{"compound": "Rb2KUSe4", "space_group": "No. 10", "method": "r2SCAN+rVV10 shifted to the HSE06 gap", "calculated optical absorption onset relative to E_g [eV]": 0.32, "absorption threshold for vertical transitions at α = 10 μm⁻¹ [eV]": 2.55, "direct absorption coefficient at 589 nm [per μm]": 3.1, "maximum theoretical PV efficiency for a 0.5-micrometer-thick absorber (direct absorption only) [%]": 18.9}
{"compound": "CoSnO3 (cobalt metastannate)", "space_group": "No. 161", "method": "r2SCAN+U shifted to the HSE06 gap", "calculated optical absorption onset relative to E_g [eV]": 0.85, "absorption threshold for vertical transitions at α = 10 μm⁻¹ [eV]": 4.35, "direct absorption coefficient at 589 nm [per μm]": 0.00, "maximum theoretical PV efficiency for a 0.5-micrometer-thick absorber (direct absorption only) [%]": 4.1}
{"compound": "Th4Cm3O14", "space_group": "No. 12", "method": "r2SCAN shifted to the HSE06 gap", "calculated optical absorption onset relative to E_g [eV]": 0.12, "absorption threshold for vertical transitions at α = 10 μm⁻¹ [eV]": 2.83, "direct absorption coefficient at 589 nm [per μm]": 7.0, "maximum theoretical PV efficiency for a 0.5-micrometer-thick absorber (direct absorption only) [%]": 29.1}
{"compound": "ordered Sn0.25Ge0.25Si0.5", "space_group": "No. 122", "method": "r2SCAN shifted to the HSE06 gap", "calculated optical absorption onset relative to E_g [eV]": 0.84, "absorption threshold for vertical transitions at α = 10 μm⁻¹ [eV]": 2.35, "direct absorption coefficient at 589 nm [per μm]": 2.5, "maximum theoretical PV efficiency for a 0.5-micrometer-thick absorber (direct absorption only) [%]": 11.8}
{"compound": "C6H8ClCuN2", "space_group": "No. 15", "method": "r2SCAN+rVV10 shifted to the HSE06 gap", "calculated optical absorption onset relative to E_g [eV]": 0.00, "absorption threshold for vertical transitions at α = 10 μm⁻¹ [eV]": 2.60, "direct absorption coefficient at 589 nm [per μm]": 0.00, "maximum theoretical PV efficiency for a 0.5-micrometer-thick absorber (direct absorption only) [%]": 11.4}
{"compound": "KHg2SnBr8", "space_group": "No. 2", "method": "r2SCAN+rVV10 shifted to the HSE06 gap", "calculated optical absorption onset relative to E_g [eV]": 0.04, "absorption threshold for vertical transitions at α = 10 μm⁻¹ [eV]": 0.86, "direct absorption coefficient at 589 nm [per μm]": 2.3, "maximum theoretical PV efficiency for a 0.5-micrometer-thick absorber (direct absorption only) [%]": 12.6}
{"compound": "Mg2PoSe", "space_group": "No. 122", "method": "r2SCAN+rVV10 shifted to the HSE06 gap", "calculated optical absorption onset relative to E_g [eV]": 0.18, "absorption threshold for vertical transitions at α = 10 μm⁻¹ [eV]": 3.68, "direct absorption coefficient at 589 nm [per μm]": 0.00, "maximum theoretical PV efficiency for a 0.5-micrometer-thick absorber (direct absorption only) [%]": 12.6}
{"compound": "KCrGeS3", "space_group": "No. 11", "method": "r2SCAN shifted to the HSE06 gap", "calculated optical absorption onset relative to E_g [eV]": 0.29, "absorption threshold for vertical transitions at α = 10 μm⁻¹ [eV]": 2.62, "direct absorption coefficient at 589 nm [per μm]": 8.6, "maximum theoretical PV efficiency for a 0.5-micrometer-thick absorber (direct absorption only) [%]": 23.4}
{"compound": "RhSbO4", "space_group": "No. 109", "method": "r2SCAN shifted to the HSE06 gap", "calculated optical absorption onset relative to E_g [eV]": 0.65, "absorption threshold for vertical transitions at α = 10 μm⁻¹ [eV]": 3.10, "direct absorption coefficient at 589 nm [per μm]": 0.00, "maximum theoretical PV efficiency for a 0.5-micrometer-thick absorber (direct absorption only) [%]": 7.7}
{"compound": "Ba2MnInS5", "space_group": "No. 36", "method": "r2SCAN+rVV10 shifted to the HSE06 gap", "calculated optical absorption onset relative to E_g [eV]": 0.15, "absorption threshold for vertical transitions at α = 10 μm⁻¹ [eV]": 1.16, "direct absorption coefficient at 589 nm [per μm]": 12, "maximum theoretical PV efficiency for a 0.5-micrometer-thick absorber (direct absorption only) [%]": 26.6}
{"compound": "Cs2Ho2PaS6", "space_group": "No. 12", "method": "r2SCAN+rVV10 shifted to the HSE06 gap", "remark": "4f levels left out", "calculated optical absorption onset relative to E_g [eV]": 0.03, "absorption threshold for vertical transitions at α = 10 μm⁻¹ [eV]": 4.68, "direct absorption coefficient at 589 nm [per μm]": 4.0, "maximum theoretical PV efficiency for a 0.5-micrometer-thick absorber (direct absorption only) [%]": 18.8}
{"compound": "Tl3NbSe3S", "space_group": "R3m", "method": "r2SCAN+rVV10 shifted to the HSE06 gap", "calculated optical absorption onset relative to E_g [eV]": 0.03, "absorption threshold for vertical transitions at α = 10 μm⁻¹ [eV]": 2.95, "direct absorption coefficient at 589 nm [per μm]": 0.00, "maximum theoretical PV efficiency for a 0.5-micrometer-thick absorber (direct absorption only) [%]": 11.6}
{"compound": "Na3CeSc3Se8", "space_group": "No. 166", "method": "r2SCAN+rVV10 shifted to the HSE06 gap", "calculated optical absorption onset relative to E_g [eV]": 0.43, "absorption threshold for vertical transitions at α = 10 μm⁻¹ [eV]": 2.59, "direct absorption coefficient at 589 nm [per μm]": 0.15, "maximum theoretical PV efficiency for a 0.5-micrometer-thick absorber (direct absorption only) [%]": 13.6}
{"compound": "LiFeN", "space_group": "Pnma", "method": "r2SCAN shifted to the HSE06 gap", "calculated optical absorption onset relative to E_g [eV]": 0.03, "absorption threshold for vertical transitions at α = 10 μm⁻¹ [eV]": 1.04, "direct absorption coefficient at 589 nm [per μm]": 21, "maximum theoretical PV efficiency for a 0.5-micrometer-thick absorber (direct absorption only) [%]": 26.1}
{"compound": "Y4N2S3", "space_group": "C2/c", "method": "r2SCAN shifted to the HSE06 gap", "calculated optical absorption onset relative to E_g [eV]": 0.39, "absorption threshold for vertical transitions at α = 10 μm⁻¹ [eV]": 3.60, "direct absorption coefficient at 589 nm [per μm]": 0.00, "maximum theoretical PV efficiency for a 0.5-micrometer-thick absorber (direct absorption only) [%]": 5.6}
{"compound": "YRhO3", "space_group": "No. 15", "method": "r2SCAN shifted to the HSE06 gap", "calculated optical absorption onset relative to E_g [eV]": 0.05, "absorption threshold for vertical transitions at α = 10 μm⁻¹ [eV]": 2.86, "direct absorption coefficient at 589 nm [per μm]": 0.00, "maximum theoretical PV efficiency for a 0.5-micrometer-thick absorber (direct absorption only) [%]": 9.3}
{"compound": "KCaP", "space_group": "P4/nmm", "method": "r2SCAN+rVV10 shifted to the HSE06 gap", "calculated optical absorption onset relative to E_g [eV]": 0.28, "absorption threshold for vertical transitions at α = 10 μm⁻¹ [eV]": 3.03, "direct absorption coefficient at 589 nm [per μm]": 0.00, "maximum theoretical PV efficiency for a 0.5-micrometer-thick absorber (direct absorption only) [%]": 7.1}
{"compound": "TlRu(SO4)2", "space_group": "No. 148", "method": "r2SCAN shifted to the HSE06 gap", "calculated optical absorption onset relative to E_g [eV]": 0.06, "absorption threshold for vertical transitions at α = 10 μm⁻¹ [eV]": 4.25, "direct absorption coefficient at 589 nm [per μm]": 0.00, "maximum theoretical PV efficiency for a 0.5-micrometer-thick absorber (direct absorption only) [%]": 3.7}
{"compound": "K4RuO5", "space_group": "C2", "method": "r2SCAN shifted to the HSE06 gap", "calculated optical absorption onset relative to E_g [eV]": 0.03, "absorption threshold for vertical transitions at α = 10 μm⁻¹ [eV]": 3.68, "direct absorption coefficient at 589 nm [per μm]": 0.00, "maximum theoretical PV efficiency for a 0.5-micrometer-thick absorber (direct absorption only) [%]": 7.4}
{"compound": "NbS2 (niobium(IV) sulfide)", "space_group": "No. 63", "method": "r2SCAN+rVV10 shifted to the HSE06 gap", "calculated optical absorption onset relative to E_g [eV]": 0.16, "absorption threshold for vertical transitions at α = 10 μm⁻¹ [eV]": 0.73, "direct absorption coefficient at 589 nm [per μm]": 14, "maximum theoretical PV efficiency for a 0.5-micrometer-thick absorber (direct absorption only) [%]": 13.0}
{"compound": "Sr3As2F", "space_group": "No. 15", "method": "r2SCAN+rVV10 shifted to the HSE06 gap", "calculated optical absorption onset relative to E_g [eV]": 0.11, "absorption threshold for vertical transitions at α = 10 μm⁻¹ [eV]": 2.58, "direct absorption coefficient at 589 nm [per μm]": 3.8, "maximum theoretical PV efficiency for a 0.5-micrometer-thick absorber (direct absorption only) [%]": 26.4}
{"compound": "Mn3Ti3Te2O16", "space_group": "No. 8", "method": "r2SCAN+U shifted to the HSE06 gap", "calculated optical absorption onset relative to E_g [eV]": 0.07, "absorption threshold for vertical transitions at α = 10 μm⁻¹ [eV]": 3.99, "direct absorption coefficient at 589 nm [per μm]": 0.59, "maximum theoretical PV efficiency for a 0.5-micrometer-thick absorber (direct absorption only) [%]": 19.4}
{"compound": "Rb3PrPm2Te6", "space_group": "No. 12", "method": "r2SCAN+rVV10 shifted to the HSE06 gap", "remark": "4f levels left out", "calculated optical absorption onset relative to E_g [eV]": 0.74, "absorption threshold for vertical transitions at α = 10 μm⁻¹ [eV]": 2.78, "direct absorption coefficient at 589 nm [per μm]": 0.00, "maximum theoretical PV efficiency for a 0.5-micrometer-thick absorber (direct absorption only) [%]": 6.6}
{"compound": "V2O5 (divanadium pentoxide)", "space_group": "No. 55", "method": "r2SCAN shifted to the HSE06 gap", "calculated optical absorption onset relative to E_g [eV]": 0.49, "absorption threshold for vertical transitions at α = 10 μm⁻¹ [eV]": 3.20, "direct absorption coefficient at 589 nm [per μm]": 0.00, "maximum theoretical PV efficiency for a 0.5-micrometer-thick absorber (direct absorption only) [%]": 3.1}
{"compound": "Cs3KTe2", "space_group": "P-4m2", "method": "r2SCAN+rVV10 shifted to the HSE06 gap", "calculated optical absorption onset relative to E_g [eV]": 0.51, "absorption threshold for vertical transitions at α = 10 μm⁻¹ [eV]": 3.47, "direct absorption coefficient at 589 nm [per μm]": 0.00, "maximum theoretical PV efficiency for a 0.5-micrometer-thick absorber (direct absorption only) [%]": 3.4}
{"compound": "Rb2MoBrCl6", "space_group": "No. 1", "method": "r2SCAN+U+rVV10 shifted to the HSE06 gap", "calculated optical absorption onset relative to E_g [eV]": 0.01, "absorption threshold for vertical transitions at α = 10 μm⁻¹ [eV]": 1.18, "direct absorption coefficient at 589 nm [per μm]": 9.5, "maximum theoretical PV efficiency for a 0.5-micrometer-thick absorber (direct absorption only) [%]": 27.4}
{"compound": "Cs3SnPSe7", "space_group": "No. 2", "method": "r2SCAN+rVV10 shifted to the HSE06 gap", "calculated optical absorption onset relative to E_g [eV]": 0.08, "absorption threshold for vertical transitions at α = 10 μm⁻¹ [eV]": 2.99, "direct absorption coefficient at 589 nm [per μm]": 0.00, "maximum theoretical PV efficiency for a 0.5-micrometer-thick absorber (direct absorption only) [%]": 11.8}
{"compound": "RaIr4S8", "space_group": "No. 12", "method": "r2SCAN shifted to the HSE06 gap", "calculated optical absorption onset relative to E_g [eV]": 0.16, "absorption threshold for vertical transitions at α = 10 μm⁻¹ [eV]": 2.36, "direct absorption coefficient at 589 nm [per μm]": 7.3, "maximum theoretical PV efficiency for a 0.5-micrometer-thick absorber (direct absorption only) [%]": 25.8}
{"compound": "Ag3BiTe3", "space_group": "No. 148", "method": "r2SCAN shifted to the HSE06 gap with spin–orbit coupling", "calculated optical absorption onset relative to E_g [eV]": 0.12, "absorption threshold for vertical transitions at α = 10 μm⁻¹ [eV]": 1.00, "direct absorption coefficient at 589 nm [per μm]": 54, "maximum theoretical PV efficiency for a 0.5-micrometer-thick absorber (direct absorption only) [%]": 25.2}
{"compound": "ε-indium(II) selenide", "method": "r2SCAN+rVV10 shifted to the HSE06 gap", "calculated optical absorption onset relative to E_g [eV]": 0.10, "absorption threshold for vertical transitions at α = 10 μm⁻¹ [eV]": 3.12, "direct absorption coefficient at 589 nm [per μm]": 2.6, "maximum theoretical PV efficiency for a 0.5-micrometer-thick absorber (direct absorption only) [%]": 27.6}
{"compound": "KTcBr6Cl", "space_group": "P1", "method": "r2SCAN+rVV10 shifted to the HSE06 gap", "calculated optical absorption onset relative to E_g [eV]": 0.03, "absorption threshold for vertical transitions at α = 10 μm⁻¹ [eV]": 2.55, "direct absorption coefficient at 589 nm [per μm]": 0.00, "maximum theoretical PV efficiency for a 0.5-micrometer-thick absorber (direct absorption only) [%]": 15.4}
{"compound": "NaTlRaO3", "space_group": "No. 15", "method": "r2SCAN shifted to the HSE06 gap", "calculated optical absorption onset relative to E_g [eV]": 0.29, "absorption threshold for vertical transitions at α = 10 μm⁻¹ [eV]": 3.37, "direct absorption coefficient at 589 nm [per μm]": 0.00, "maximum theoretical PV efficiency for a 0.5-micrometer-thick absorber (direct absorption only) [%]": 10.8}